First-principles data

Calculations on neutral rhodium on the antimony site (Rh_Sb) (5-fold site) in La2YRh4Sb3 in P-4m2 (30-atom cell) with r2SCAN+D3(BJ) yield an average DOS within approximately ±0.4 eV of the Fermi level of 0.649 states/eV per atom. With DFT-r2SCAN, we obtain for Fe6AlGa2B6 in C2/m an average DOS within approximately ±0.4 eV of the Fermi level of 0.238 states/eV per atom, a spin polarisation in the vicinity of the Fermi level of 5.05 %, a largest local magnetic moment (spin contribution) of 1.615 μB and a mixing enthalpy with respect to Cmmm Fe2AlB2 and Cmmm Fe2GaB2 of -1.419 meV per atom. With HSEsol, we obtain for HfWSi in Pnma an average DOS within approximately ±0.4 eV of the Fermi level of 0.302 states/eV per atom. With optPBE-vdW, we obtain for Hf4C2SbTe in P-6m2 an average DOS within approximately ±0.4 eV of the Fermi level of 0.344 states/eV per atom. Calculations on a neutral Ge vacancy (4-fold site) in Ba2Pt4NiGe3 in P-4m2 (30-atom cell) with DFT-r2SCAN yield an average DOS within approximately ±0.4 eV of the Fermi level of 0.656 states/eV per atom. With DFT-PBEsol, we obtain for a neutral platinum monovacancy (V_Pt) in PtIn6 in P4/mmm (28-atom cell) an average DOS within approximately ±0.4 eV of the Fermi level of 0.469 states/eV per atom. With r2SCAN+SOC, we obtain for a silicon substitutional on gallium (Si_Ga) in PtAuGa2 in P-3m1 (16.7% Si) an average DOS within approximately ±0.4 eV of the Fermi level of 0.384 states/eV per atom. Calculations on TiNiAl5 in Cm with v2-sregTM yield an average DOS within approximately ±0.4 eV of the Fermi level of 0.518 states/eV per atom. With DFT-HSE06, we obtain for P substituting for Se (next to 4 Mo) in NaMo6Se8 in R-3 (1 in 16) an average DOS within approximately ±0.4 eV of the Fermi level of 0.298 states/eV per atom. With DFT-r2SCAN, we obtain for a titanium substitutional on tantalum (Ti_Ta) (site 3 of 3) in ZrTa5Al2C4 in P-3m1 (1 in 20) an average DOS within approximately ±0.4 eV of the Fermi level of 0.259 states/eV per atom. Calculations on SrLaCu2As2 in P-3m1 with BLYP yield an average DOS within approximately ±0.4 eV of the Fermi level of 0.336 states/eV per atom. With HSEsol, we obtain for TiNb11 in P2/m an average DOS within approximately ±0.4 eV of the Fermi level of 1.200 states/eV per atom. Calculations on NiCu2Al in P4/mmm with DFT-PBEsol yield an average DOS within approximately ±0.4 eV of the Fermi level of 0.421 states/eV per atom. With DFT-r2SCAN, we obtain for a neutral zinc monovacancy (V_Zn) (site 2 of 3) in Zr4NbZn5 in P4/mmm (40-atom cell) an average DOS within approximately ±0.4 eV of the Fermi level of 0.547 states/eV per atom. With DFT (LDA), we obtain for a neutral scandium monovacancy (V_Sc) (3-fold site) in Sc3C in R-3m (36-atom cell) an average DOS within approximately ±0.4 eV of the Fermi level of 1.190 states/eV per atom. With DFT-r2SCAN, we obtain for Ca2Mg3Y in P4/mmm an average DOS within approximately ±0.4 eV of the Fermi level of 0.864 states/eV per atom. Calculations on neutral silicon on the carbon site (Si_C) in Sc2Cr2CSi2 in C2/m (28-atom cell) with DFT-PBEsol yield an average DOS within approximately ±0.4 eV of the Fermi level of 0.450 states/eV per atom. With DFT (LDA), we obtain for IrSn in P-3m1 an average DOS within approximately ±0.4 eV of the Fermi level of 0.438 states/eV per atom. With optB88-vdW, we obtain for a neutral P vacancy (next to 4 Ga) in Ga7AlN6P2 in P3m1 (48-atom cell) an average DOS within approximately ±0.4 eV of the Fermi level of 0.088 states/eV per atom. With vdW-DF-C09, we obtain for the neutral oxygen interstitial (O_i) in NbWV2S8 in P3m1 (36-atom cell) an average DOS within approximately ±0.4 eV of the Fermi level of 0.496 states/eV per atom, a spin polarisation in the vicinity of the Fermi level of -3.71 %, a net spin magnetisation per cell of 3.012 μB and a largest local magnetic moment (spin contribution) of 0.617 μB. Calculations on LaAgGa2In in F222 with DFT-PBEsol yield an average DOS within approximately ±0.4 eV of the Fermi level of 0.283 states/eV per atom. With HSE03, we obtain for a cobalt substitutional on copper (Co_Cu) in Pd7Cu in Fm-3m (1 in 4) (remark: doubtful) an average DOS within approximately ±0.4 eV of the Fermi level of 0.602 states/eV per atom and a net spin magnetisation per cell of 14.29 μB. With DFT-HSE06, we obtain for a gallium substitutional on silicon (Ga_Si) (next to 4 Hf and 4 Si) in hafnium disilicide in C2/c (1 in 20) an average DOS within approximately ±0.4 eV of the Fermi level of 0.170 states/eV per atom. With DFT-PBEsol, we obtain for SnPt3SSe7 in P3m1 an average DOS within approximately ±0.4 eV of the Fermi level of 0.172 states/eV per atom. Calculations on N substituting for O (4-fold site) in Ni3O8 in R-3 (1 in 24) with DFT-PBEsol (remark: not the ground state) yield an average DOS within approximately ±0.4 eV of the Fermi level of 0.453 states/eV per atom, a spin polarisation in the vicinity of the Fermi level of 16.39 %, a net spin magnetisation per cell of 9.944 μB and a largest local magnetic moment (spin contribution) of 1.049 μB. With r2SCAN+rVV10, we obtain for a nickel substitutional on gold (Ni_Au) (site 2 of 4) in Au9AgIn2 in P4/mmm (1 in 18) an average DOS within approximately ±0.4 eV of the Fermi level of 0.327 states/eV per atom. With r2SCAN+SOC, we obtain for a neutral titanium monovacancy (V_Ti) (site 1 of 2) in Ti2NAs in R3m (28-atom cell) an average DOS within approximately ±0.4 eV of the Fermi level of 0.430 states/eV per atom. With DFT-r2SCAN, we obtain for rocksalt zirconium carbide in Fm-3m an average DOS within approximately ±0.4 eV of the Fermi level of 0.144 states/eV per atom. Calculations on a gold substitutional on magnesium (Au_Mg) (site 2 of 2) in Mg4NiZn in Fmmm (1 in 16) with optB88-vdW yield an average DOS within approximately ±0.4 eV of the Fermi level of 0.414 states/eV per atom. Calculations on a palladium substitutional on copper (Pd_Cu) in Nb2CuAl3 in P6_3/mmc (25% Pd) with OFR2 yield an average DOS within approximately ±0.4 eV of the Fermi level of 0.370 states/eV per atom. With DFT (LDA), we obtain for a copper substitutional on palladium (Cu_Pd) in Mg2YPd in Cmcm (1 in 6) an average DOS within approximately ±0.4 eV of the Fermi level of 0.586 states/eV per atom. Calculations on a neutral Ag vacancy (14-fold site) in Pd4Ag3Te in I4/mmm (32-atom cell) with r2SCAN+SOC yield an average DOS within approximately ±0.4 eV of the Fermi level of 0.429 states/eV per atom.